Si(100)-(2×1), with one OH and one H on each dimer, and every OH on the same side of the row, Ga atom (bonded to 3 C, and to O of the surface) of intact adsorbed GaMe3, coverage 0.85 per nm² / PBEsol ΔSCF on r2SCAN+rVV10 geometries (remark: its lab check passed, but had no case like this; its calibration, in a metal, may not carry over) / Ga 2p3/2 core ionization energy (relative to the vacuum level of the surface with no adsorbate, calibrated using one experimental peak): 1120.75 eV
amorphous InGaZnO4 with 6.9 OH per nm², surface Ga atom (bonded to H and 3 O; 1.0 Å below the adsorbate-free surface's top heavy atom) beside reacted SiH(NMe2)3 (split into C6H18N3Si (on O) and H (on Ga)), coverage 0.86 per nm² / r2SCAN ΔSCF on r2SCAN+rVV10 geometries (remark: its lab check passed, but had no case like this; one small patch, and a learned potential made the glass; the surface is metastable, as it has a lower form; its calibration, in a metal, may not carry over; other products may be lower) / Ga 2p3/2 core ionization energy (relative to the vacuum level of the surface with no adsorbate, calibrated using one experimental peak): 1121.97 eV
GaN(0001), with H on three in four of the top Ga atoms, surface Ga atom (bonded to H and 3 N; level with the surface's top heavy atom; one of 9 alike) / r2SCAN ΔSCF on r2SCAN+rVV10 geometries (remark: its lab check passed, but had no case like this; the slab has an unscreened polarization field; its calibration, in a metal, may not carry over) / Ga 2p3/2 binding energy (referenced to the vacuum level, calibrated to one measured line): 1122.49 eV
hydroxylated monoclinic HfO2(-111), with 2.3 terminal OH and 2.3 bridging OH per nm², Ga atom (bonded to 3 C, and to O of the surface) of intact adsorbed GaEt3, coverage 0.76 per nm² / r2SCAN ΔSCF on r2SCAN+rVV10 geometries (remark: its lab check passed, but had no case like this; its calibration, in a metal, may not carry over) / Ga 2p3/2 core ionization energy (relative to the vacuum level of the surface with no adsorbate, calibrated using one experimental peak): 1120.97 eV